At the DFT (r2SCAN) level, trigonal Zr8O2N (P-3m1) shows a density of 6.31 g/cm³, an energy above competing phases of 94 meV/atom, a cohesive energy of 6.48 eV/atom and a states at Fermi level of 0.80 per eV per atom.
At the r2SCAN+rVV10 level, rock-salt MgS (Fm-3m) shows a density of 2.69 g/cm³, an energy above competing phases of -847 meV/atom and a cohesive energy of 4.14 eV/atom. Measurements on it find a density of 2.7 g/cm³ and a cohesive energy of 4 eV per atom (from formation heats).
According to r2SCAN+rVV10, Ga2GeS (I-42d) has a density of 4.65 g/cm³, an energy above competing phases of 14 meV/atom and a cohesive energy of 3.67 eV/atom.
According to r2SCAN+rVV10, monoclinic NbSeBr3 (P2/c) has a density of 4.83 g/cm³, an energy above competing phases of -2 meV/atom and a cohesive energy of 3.77 eV/atom.
At the r2SCAN+rVV10 level, hcp Tl shows a density of 11.69 g/cm³, a cohesive energy of 2.35 eV/atom and a states at Fermi level of 0.393 per eV per atom. When it is measured, the density is 11.85 g/cm³ (hex) and the cohesive energy is 1.86 eV per atom (hcp, heat of sublimation).
According to DFT (r2SCAN), tetragonal Pt2AgIn (P4/mmm) has a density of 15.26 g/cm³, an energy above competing phases of 22 meV/atom, a cohesive energy of 4.52 eV/atom and a states at Fermi level of 0.25 per eV per atom.
According to DFT (r2SCAN), V16H (P-4m2) (no spin) has a density of 6.30 g/cm³, a cohesive energy of 4.56 eV/atom and a states at Fermi level of 1.438 per eV per atom.
At the r2SCAN0 level, triclinic NaBa7Sr8(O2)16 (P1) shows a density of 4.96 g/cm³ and an energy above competing phases of 36 meV/atom.
According to DFT (r2SCAN), cubic HfPd3 (Pm-3m) has a density of 13.10 g/cm³, an energy above competing phases of 16 meV/atom, a cohesive energy of 5.53 eV/atom and a states at Fermi level of 0.13 per eV per atom.
At the r2SCAN+rVV10 level, tetragonal ZrTaN (P4/nmm) shows a density of 11.03 g/cm³, an energy above competing phases of 36 meV/atom, a cohesive energy of 7.70 eV/atom and a states at Fermi level of 0.47 per eV per atom.
At the DFT (r2SCAN) level, Hf5Al3N (P63/mcm) shows a density of 10.33 g/cm³, an energy above competing phases of 50 meV/atom, a cohesive energy of 6.01 eV/atom and a states at Fermi level of 0.56 per eV per atom.
According to DFT (r2SCAN), hexagonal Ba5Ga5Pb (P-6m2) has a density of 5.98 g/cm³, an energy above competing phases of 9 meV/atom, a cohesive energy of 3.07 eV/atom and a states at Fermi level of 0.35 per eV per atom.
At the r2SCAN+rVV10 level, rhombohedral LiSr2Rh (R3m) shows a density of 3.81 g/cm³, an energy above competing phases of 30 meV/atom, a cohesive energy of 2.94 eV/atom and a states at Fermi level of 0.28 per eV per atom.
According to DFT (r2SCAN), orthorhombic NaInS2 (Pna2_1) has a density of 3.12 g/cm³, an energy above competing phases of 38 meV/atom and a cohesive energy of 3.41 eV/atom.
At the DFT (r2SCAN) level, tetragonal V4Ni5 (I4/mmm) (no spin) shows a density of 7.96 g/cm³, a cohesive energy of 4.79 eV/atom and a states at Fermi level of 1.065 per eV per atom.
At the DFT (r2SCAN) level, tetragonal KMgAs (P4/nmm) shows a density of 2.87 g/cm³, an energy above competing phases of -123 meV/atom and a cohesive energy of 2.66 eV/atom.